DFT results

HSEsol gives the (1 0 1) BaLa4 surface in #139 (3.7 Å thick film) (remark: doubtful: it includes the strain energy of another functional's geometry) a surface energy per unit area of 0.74 J/m2. TM gives the (11-20) CaZnSbH surface in #166 (4.3 Å thick film) (remark: doubtful: it includes the strain energy of another functional's geometry) a surface energy per unit area of 0.54 J/m2. BEEF-vdW gives the (1 1 0) Ti4Ag3 surface in #139 (10.2 Å thick film) (remark: doubtful: it includes the strain energy of another functional's geometry) a surface energy per unit area of 1.72 J/m2. SevenNet-0 (machine-learned potential) gives the (10-10) HfNi3Ge2 surface in #194 (10.5 Å thick film) a surface energy per unit area of 1.24 J/m2. DFT (r2SCAN) predicts that the (0 0 1) NbMoSi surface in #62 (8.0 Å thick film) has a surface energy per unit area of 2.53 J/m2. DFT-PBEsol gives the (1 1 0) MgYAuCu surface in #216 (9.5 Å thick film) a surface energy per unit area of 1.14 J/m2. optB88-vdW gives the (11-20) surface of ZrNb3Al2C2 in P3m1 (4.7 Å film) (remark: doubtful: it includes the strain energy of another functional's geometry) a surface energy per unit area of 2.57 J/m2. PBEsol+SOC predicts that the (1 0 0) UBi2 surface in #129 (4.4 Å thick film) (remark: not the ground state; doubtful: the cells may differ in a second way, such as a distortion that only some of them made, so their differences needn't come from the stated change) has a surface energy per unit area of 0.86 J/m2. PET-MAD-S 1.6 (machine-learned potential) predicts that the (1 0 0) CsCuF3 surface in #140 (9.7 Å thick film) has a surface energy per unit area of 0.32 J/m2. WC gives the (1 0 0) LaAgSb2 surface in #129 (6.6 Å thick film) (remark: doubtful: it includes the strain energy of another functional's geometry) a surface energy per unit area of 1.02 J/m2. DFT (r2SCAN) predicts that the (1 0 0) BaSrSi surface in #62 (4.2 Å thick film) has a surface energy per unit area of 0.50 J/m2. DFT-PBEsol predicts that the (1 0 0) KScRu2O6 surface in #44 (8.4 Å thick film) (remark: doubtful) has a surface energy per unit area of 1.15 J/m2. HSE12+SOC predicts that the (1 0 0) TaRhCoZn surface in #119 (4.0 Å thick film) (remark: doubtful: it includes the strain energy of another functional's geometry) has a surface energy per unit area of 2.40 J/m2. DFT-PBEsol gives the (001) surface of Pt5Cu6Zn in Immm (17.1 Å film) a surface energy per unit area of 2.05 J/m2. PET-OMat-S (machine-learned potential) gives the (101) surface of Hf2Ru in P4/mmm (12.3 Å film) a surface energy per unit area of 2.12 J/m2. EAM (force field) gives the (0001) TiAl surface in #166 (9.1 Å thick film) a surface energy per unit area of 0.79 J/m2. AM05 gives the (101) surface of CsHS in I4/m (6.0 Å film) (remark: doubtful: it includes the strain energy of another functional's geometry) a surface energy per unit area of 0.17 J/m2. r²SCAN+D4+SOC gives the (1 0 0) InAl2As2Sb surface in #119 (10.6 Å thick film) a surface energy per unit area of 0.77 J/m2. hybrid DFT (HSE06) predicts that the (0 0 1) CsF2 surface in #139 (10.7 Å thick film) (remark: doubtful: it includes the strain energy of another functional's geometry) has a surface energy per unit area of 0.13 J/m2. DFT (r2SCAN) gives the (1 0 0) Mg2Cd2HgTe5 surface in #44 (9.2 Å thick film) a surface energy per unit area of 0.28 J/m2. DFT (r2SCAN) gives the (1 0 0) Sr2Ag2In surface in #15 (5.1 Å thick film) a surface energy per unit area of 0.60 J/m2. hybrid DFT (HSE06) predicts that the (010) surface of Sr2CaP4 in Fdd2 (4.3 Å film) has a surface energy per unit area of 0.54 J/m2. PET-MAD-S 1.6 (machine-learned potential) gives the (10-10) Zr6PdTe2 surface in #189 (6.7 Å thick film) a surface energy per unit area of 1.37 J/m2. SevenNet-l3i5 (machine-learned potential) predicts that the (10-10) surface of BaNiGa2 in R-3m (6.0 Å film) has a surface energy per unit area of 0.67 J/m2.